First-principles data

## reaction Al(CH3CH(CH2)CH3)(hfac)* → Al(CH3CH(CH2)CH3)* + hfac* on Al/Cu-terminated η2-CuAl(001) (axes b < c < a), hfac: hexafluoroacetylacetonate
rev-vdW-DF2 results
remark: this method puts whole depositions too far uphill
ΔE_r (each adsorbed species calculated separately): 1.25 eV

## MoO2 on Mo3Si(110) with Si termination and an O precoverage of 11.8 per nm², 1.35 nm² of surface per periodic cell
optB88-vdW//rev-vdW-DF2 results
remark: the same calculation in rev-vdW-DF2 missed its lab check on clean surfaces; the surface itself rearranges; the layer rearranges into a higher form than its reference, and a lower one may exist; the layer has a lower arrangement that the search missed
adsorption energy E_ads (negative = bound): -5.25 eV
E_ads − E_ads(clean surface), positive if weaker: 0.51 eV

## gaseous Al(C5Me5)Me, name: methyl(pentamethylcyclopentadienyl)aluminium
G0W0@ωB97X-D3(BJ)//ωB97X-D3(BJ) results
remark: not checked against measurements
binding energy of the occupied level numbered 19 from the HOMO, degenerate sets counted once: 20.1 eV
binding energy of the occupied level numbered 20 from the HOMO, degenerate sets counted once: 21.2 eV
binding energy of the occupied level numbered 21 from the HOMO, degenerate sets counted once: 22.8 eV
binding energy of the occupied level numbered 22 from the HOMO, degenerate sets counted once: 23.0 eV
binding energy of the occupied level numbered 23 from the HOMO, degenerate sets counted once: 24.4 eV
binding energy of the occupied level numbered 24 from the HOMO, degenerate sets counted once: 27.2 eV

## wurtzite AlN (space group P63mc), B on Al's site next to S on N's site, charge 0, spin 1/2, about Cs symmetry, nucleus: Al with 4 N at 1.90 to 1.97 Å, 3.24 Å from the atom with the most spin
DD-PBE0 on HSE06 geometries results
remark: this charge is never the stable one
²⁷Al quadrupolar coupling constant: 3.17 MHz
atomic spin population (Voronoi partitioning): 0.026 electrons

## O vacancy with 2 N in place of 2 O beside it near the interface of amorphous Al2O3 on β-Ga2O3(-201), at a depth of 1.1 Å in amorphous Al2O3 from interface 1
TASK results
remark: one site in one model; a metastable level in HSE06; involves a charge at which two N have bonded as N2 or its anion; the defect moves or rebonds away from this site; includes a wider rearrangement of the stack; the same calculation in HSE06 missed its lab check
defect transition energy (+2/+1) measured upward from the top of the β-Ga2O3 valence band: 2.13 eV

## non-crystalline Ga-Zn oxide of metal composition Ga:Zn = 1:2, Ga atom (bonded to 4 O at 1.81 to 1.88 Å) (the higher in coupling of 2 such), melt-quench model no. 6, without defects
LAK on r²SCAN geometries results
remark: such values missed their lab check; a learned potential made the glass
quadrupole interaction constant C_Q of the ⁷¹Ga nucleus: 14.9 MHz

## non-crystalline In-Zn oxide of metal composition In:Zn = 1:5, Zn atom (bonded to 4 O; 3.67 Å from the defect) at an O vacancy holding one H (charge +1; as H on metal; the missing O was bonded to 1 In and 3 Zn; nearest metals In at 2.0 Å, Zn at 2.1 Å, Zn at 2.3 Å, Zn at 3.1 Å and Zn at 3.2 Å)
r2SCAN results
remark: such values missed their lab check; a learned potential made the glass
QCC C_Q for Zn-67: 15.5 MHz
asymmetry parameter of the nuclear quadrupole interaction: 0.18

## ZnEt2 adsorbed on Ge(100)-(2×1), with one SH and one H on each dimer, and every SH on the same side of the row, adsorbed without dissociation, 0.78/nm²
rev-vdW-DF2//r²SCAN+rVV10 results
remark: not checked against measurements; at best metastable, as a reacted form is lower in r2SCAN+rVV10
adsorption energy (negative if bound): -0.55 eV

## an extra Pd atom in amorphous Si3N4, mean over cells' lowest sites
PBEsol on r²SCAN geometries results
remark: not checked against measurements; a learned potential made the glass; the guest binds to a flaw of the glass in some cells
trap level E_t − E_v (1+/2+): 0.38 eV
trap level E_t − E_v (0/1+): 0.54 eV

## InP, In_P, lowest-energy configuration for each charge state
DD-r²SCAN results
charge-state -1 relaxation volume, Fermi level pinned to the valence band edge: 19.1 Å³
charge-state -1 relaxation volume, Fermi level pinned to the conduction band edge: 5.1 Å³
biaxial strain coefficient of the formation energy ((001) plane, tensile strain positive) in charge state -1, Fermi energy at the valence-band maximum: -77 meV/%
rate of change of the formation energy with uniaxial-stress tensile strain along [110], q = -1, Fermi energy at the valence band edge, lowest value over orientations: -59 meV/%
max ∂E_form/∂ε for [110] uniaxial stress, tension positive, maximum taken over orientations, charge state q = -1, ε_F = VBM: -17 meV/%

## m-HfO2, S_O-S_O complex, charge +1, spin 1/2, on the O site with 3 Hf at a mean 2.08 Å and the O site with 3 Hf at a mean 2.08 Å, about C1 symmetry, nucleus: O with 4 Hf at 2.08 to 2.27 Å, 6.97 Å from the atom with the most spin
HSE06 results
remark: this charge is never the stable one
¹⁷O Fermi contact term: -6.19 MHz
A_dip(¹⁷O) (A∥ = A_iso + 2A_dip): -1.52 MHz
oxygen-17 quadrupole coupling constant (QCC): 0.84 MHz
nuclear quadrupole coupling asymmetry η: 0.86
atomic spin population (Voronoi partitioning): 0.009 electrons
s-projected spin magnetization within the atom's PAW sphere: 0.001 electrons

## non-crystalline In-Zn oxide of metal composition In:Zn = 1:2, O atom (bonded to 1 In and 3 Zn; 3.14 Å from the defect) at an O vacancy (charge 0; the missing O was bonded to 4 Zn; nearest metals Zn at 1.6 Å, Zn at 1.7 Å, Zn at 1.8 Å, Zn at 2.4 Å and Zn at 3.4 Å)
r2SCAN results
remark: such values missed their lab check; a learned potential made the glass
¹⁷O quadrupolar coupling constant C_Q: -1.54 MHz
asymmetry parameter of the nuclear quadrupole interaction: 0.76

## clean (111) surface of rhodium, Cl atom (bonded to Si) of intact adsorbed SiMeCl3, θ = 1.01 nm⁻²
r²SCAN ΔSCF on r²SCAN+rVV10 geometries results
remark: not checked against measurements; at best metastable, as a reacted form is lower; the hole is probably overscreened in this small cell; a charge-transfer final state, so the main line may lie higher
core-level Cl 2p3/2 binding-energy shift (relative to Cl bonded to Si in gaseous SiMeCl3, after adding the adsorbate-free surface's work function): -0.54 eV
final-state (screening) part of the Cl 2p3/2 shift (relative to Cl bonded to Si in gaseous SiMeCl3, after adding the adsorbate-free surface's work function): -1.66 eV

## the reaction Ru(cymene)(tmm)* → Ru(cymene)* + tmm* on Ru(0001) precovered with 7.5 CO per nm², 1.59 nm² cell, cymene: p-cymene, tmm: trimethylenemethane
harmonic transition-state theory on rev-vdW-DF2 results
remark: this method missed its lab check on clean surfaces' barriers; the path may rise further; only an estimate, as no saddle converged; may be too fast, as any rise to the separated fragments isn't counted
log₁₀ of the forward rate constant k_f (s⁻¹) at 200 °C: 3.5
log₁₀ of the forward rate constant k_f (s⁻¹) at 300 °C: 5.0
log₁₀ of the forward rate constant k_f (s⁻¹) at 400 °C: 6.0

## Si4O5N2 with an amorphous structure, reaction Si-O + HCl → Si-Cl + H-O of one molecule with one Si-O bond, site selected as typical, Si–O distance 1.61 Å, first shell of 2 O and 2 N for the attacked Si and 2 Si for the leaving O, Si–O–Si = 167°
r²SCAN on r²SCAN+rVV10 geometries results
remark: not checked against measurements; a learned potential made the glass
encounter complex energy relative to the infinitely separated molecule and glass: 0.82 eV

## shorted capacitor of wurtzite Al0.67Sc0.33N (0001) on Al(111) and under Ru(0001), 8 cation planes thick, ordered alloy with zigzag chains of the rarer cation, fcc Al and hcp Ru strained to fit the film, abrupt single-domain model, polarized toward the top interface
RPBE on r²SCAN+rVV10 geometries results
remark: not checked against measurements; an electrode reconstructed
out-of-plane electric field in the film (negative when opposite to the polarization): 3.9 MV/cm

## aqueous oxidation of the Si-H bond of SiH2(CH3)-H (a cluster model of hydrogen-rich SiC or SiCO) by H2O2, alternative path (not the lowest found) via multi-step oxidation, 3 extra explicit waters, 1 M etchant
ωB97M-V/C-PCM//B3LYP-D4 results
remark: this method missed its lab check
effective activation Gibbs energy at 25 °C (maximum rise above the lowest preceding minimum, reactants included): 149.3 kJ/mol

## an antiparallel bilayer of CaI2 in AbC AcB stacking, sites lettered from the bottom, anions in capitals
rev-vdW-DF2 results
remark: not checked against measurements
electrostatic potential jump from the vacuum below to the vacuum above: -5.6 mV
rigid-layer shear (C) mode frequency: 12.3 cm^-1
interlayer breathing mode of rigid layers: 24.4 cm^-1
avg. ESP at upper-layer atoms minus avg. ESP at lower-layer atoms: -6.6 mV

## gaseous Pt(MeCp)(CH3)I2
ωB97X-D3(BJ) results
dipole moment: 6.83 D

## reaction of the F⁻ anion with SiF3–OSiH3 (model compound for SiO2) that cleaves the Si–O linkage in water, extra explicit waters: 6, etchant: 1 M, mechanism: associative
B3LYP-D4/C-PCM results
remark: this method missed its lab check
free energy rise between the two structures that determine the ωB97M-V barrier (25 °C): 34.4 kJ/mol

## P4mm PbTiO3(001) ferroelectric capacitor with RuO2-terminated SrRuO3(001) top and bottom electrodes in short circuit, 17 cation planes thick, ending in PbO, cubic perovskite SrRuO3 strained to fit the film, abrupt single-domain model, with Ca in place of all the outermost cations at its top interface, polarized away from the top interface, at the interface that the polarization points toward
r²SCAN+rVV10 results
remark: not checked against measurements
out-of-plane separation Δz between the film's outermost cations and the electrode's terminating plane: 1.74 Å
first-layer buckling of the electrode: 0.11 Å
Q_Bader/A of the electrode's nearer half: -2.71 e/nm²
mean Bader charge q_Bader of the film's outermost O: -1.17 e
largest outward offset of the film's O from its terminal cation layer: -0.29 Å

## ordered Hf0.5Zr0.5O2 (space group Pc), Al_Zr-Ta_Hf complex, polar orthorhombic phase, Hf and Zr in alternate (001) planes, charge +1, spin 1/2, about C1 symmetry, nucleus: Zr with 7 O at 2.04 to 2.48 Å, 2.48 Å from the atom with the most spin
HSE06 results
remark: not checked against measurements; a lower, rearranged state exists
⁹¹Zr nuclear quadrupole coupling constant (NQCC): -38.7 MHz
nuclear quadrupole coupling asymmetry η: 0.54

## alpha-Al2O3 (space group R-3c), C_Al-F_O complex, charge +3, C1 symmetry, atom: the defect's F, with 3 Al as neighbours
r2SCAN results
highest single-atom vibrational wavenumber with all other atoms frozen: 465 cm^-1
Einstein-oscillator wavenumber ν̃_E for one atom vibrating along its second-stiffest axis in an otherwise rigid lattice: 359 cm^-1
lowest principal Einstein frequency of the atom with the rest of the lattice held fixed: 311 cm^-1

## amorphous mixed oxide of indium, gallium and zinc in the atomic proportions 2:1:3, O atom (bonded to 2 In and 2 Zn; 2.67 Å from the defect) at an O vacancy holding two H (charge +2; as one H on metal and a hydroxyl; the missing O was bonded to 3 In and 1 Zn; nearest metals In at 2.0 Å, Zn at 2.3 Å, In at 2.4 Å, In at 2.8 Å and Zn at 2.8 Å)
r2SCAN results
remark: such values missed their lab check; a learned potential made the glass
¹⁷O quadrupolar coupling constant C_Q: -2.30 MHz
asymmetry parameter of the nuclear quadrupole interaction: 0.66